thorium dodecaboride (Fm-3m, #225), (211) surface by r2SCAN meta-GGA → E_surf 2.7 J/m^2
A15 Mo3Ga, (211) surface by r2SCAN meta-GGA → E_surf 2.9 J/m^2